First-principles data

| crystal | space group | system | functional | remark | result |
|---|---|---|---|---|---|
| Ca4SeS2Te | Pmmm | - | r2SCAN | without LO-TO splitting | highest optical phonon frequency at Γ 268 1/cm |
| FePtRhGe | F-43m | - | HSE06 | doubtful: the run may have ended in a false, metastable or unconverged electronic or spin state | net spin moment 1.01 μB/atom |
| CuInSiSe4 | I-4 | - | DD-RSH-CAM | - | calculated minimum direct energy gap 2.578 eV |
| Au2Ag3 | R-3m | in the unit cell of Ni2Ag3 | HSE06 | - | frequency of the lowest Γ-point optical mode (negative values denote imaginary frequencies) 44.54 1/cm |
| KLiGeCl6 | F-43m | - | r2SCAN | - | frequency of the lowest Γ-point optical mode (negative values denote imaginary frequencies) -173.4 1/cm |
| inverse spinel Cd2SnO4 | Imma | - | PBE0 | - | calculated minimum direct energy gap 2.592 eV |
| LaSeCl | Pmmn | - | LDA | doubtful: the cell is unstable against strain in DFT | Hill shear modulus 12.84 GPa; VRH Young's modulus 35.75 GPa; Poisson's ratio (Voigt–Reuss–Hill average) 0.392 |
| CsAgOsO4 | I-4 | in the unit cell of CsNaOsO4 | r2SCAN | - | frequency of the lowest Γ-point optical mode (negative values denote imaginary frequencies) 50.04 1/cm |
| AgIn2NiBiSb | C2 | - | LDA | doubtful: it includes the strain energy of another functional's geometry | AgIn2NiBi2–AgIn2NiSb2 mixing energy (F222 endmembers as reference) -1.044 meV atom⁻¹ |
| Al5N3O3 | Pmm2 | - | r2SCAN50 | - | calculated bandgap energy 8.44 eV |
| Ga2SiSe | I-42d | +1% biaxial strain parallel to (100) | r2SCAN | - | strain-induced change in total energy 1.416 meV atom⁻¹; mean in-plane stress (negative in compression) 0.968 GPa |
| KMgCuS2 | P2/c | - | r2SCAN | - | frequency of the lowest Γ-point optical mode (negative values denote imaginary frequencies) 14.55 1/cm |
| Ti3WPd2 | Cmmm | at p = 1.5 GPa | PBEsol | without LO-TO splitting | highest optical phonon frequency at Γ 265 1/cm |
| ordered Mg0.5Cd0.25Zn0.25Se | I-42m | - | r2SCAN+D3(BJ) | - | hole effective mass m_h* harmonically averaged over directions 0.409 mₑ |
| SrLaPd2As2 | P-3m1 | - | PET-OMat-S (machine-learned potential) | - | Hill shear modulus 27.04 GPa; VRH Young's modulus 72.14 GPa; C11 134.1 GPa; C12 85.99 GPa; C13 39.05 GPa; C33 89.67 GPa |
| Zr6GaSb | Pm-3 | in the unit cell of Ta6GaSb | PBEsol | - | electron-phonon interaction constant lambda 0.844; mean free path of electrons at 300 K 1.709 nm |
| B4AlN2As3 | R3m | - | PBEsol | - | mean atomic volume 11.6 Å^3/atom |
| MnCrAlB2 | C2/m | - | PBEsol | - | mean atomic volume 9.0 Å^3/atom |
| Cd2BaP2 | I4/mmm | - | WC | - | mean atomic volume 23.9 Å^3/atom |
| Ba2VO4 | I4/mmm | under biaxial strain of +3% in the (100) plane, other dimensions fixed | HSE06 | - | calculated bandgap energy 2.37 eV |
| CrVCoSi | F-43m | - | r2SCAN | - | aggregate compressional wave velocity V_P 7.892 km s⁻¹; polycrystalline transverse sound velocity 4.437 km s⁻¹; Debye temperature from elastic constants 656.3 K |
| AuCuF6 | R-3 | - | LAK | doubtful: the gap is so narrow that the bands may be crossed or inverted | calculated bandgap energy 0.09 eV |
| Mn2InSn | P4/mmm | - | PET-OMat-S (machine-learned potential) | not the ground state | frequency of the lowest Γ-point optical mode (negative values denote imaginary frequencies) 65.17 1/cm |
| SrGa2H6 | R3m | - | rVV10 | doubtful | hole effective mass m_h* harmonically averaged over directions 1.053 mₑ |